According to r2SCAN, Ba4Pa3VO12 in Im-3m has a net spin moment of 0.20 Bohr magnetons per atom.

According to r2SCAN, KHg2F8 in P-1 has a net spin moment of 0.00 Bohr magnetons per atom.

At the r2SCAN level, tetragonal Mn5Si2 in P41212 shows a net spin moment of 0.14 Bohr magnetons per atom.

According to r2SCAN, Nb6AuAl in Pm-3 has a net spin moment of 0.24 Bohr magnetons per atom.

At the r2SCAN level, monoclinic Li3Rh2PuS6 in C2/m shows a net spin moment of 0.00 Bohr magnetons per atom.

At the r2SCAN level, Li4MnPu3Se8 in R-3m shows a net spin moment of 1.19 Bohr magnetons per atom.

According to r2SCAN, hexagonal TiRhIn in P-62m has a net spin moment of 0.04 Bohr magnetons per atom.

At the r2SCAN+rVV10 level, triclinic C12H38CuO14S8 in P-1 shows a net spin moment of 0.01 Bohr magnetons per atom.

At the r2SCAN+U+rVV10 level, CsHgFe2Cl8 in C2 shows a net spin moment of 0.75 Bohr magnetons per atom.

According to r2SCAN, SrCa2 in P-3m1 has a net spin moment of 0.17 Bohr magnetons per atom.

According to r2SCAN, monoclinic Li2Np3PuS6 in C2/m has a net spin moment of 1.53 Bohr magnetons per atom.

According to r2SCAN+rVV10, Cs4FeSe4 in P42/nmc has a net spin moment of 0.44 Bohr magnetons per atom.

At the r2SCAN level, orthorhombic Li4CaEuGe2 in Pmm2 shows a net spin moment of 0.00 Bohr magnetons per atom.

At the r2SCAN+U+rVV10 level, hexagonal NiIBr in P63mc shows a net spin moment of 0.00 Bohr magnetons per atom.

According to r2SCAN+U, trigonal LiCaVF6 in P312 has a net spin moment of 0.22 Bohr magnetons per atom.

According to r2SCAN, Sr3RhRu2O9 in P-3m1 has a net spin moment of 0.39 Bohr magnetons per atom.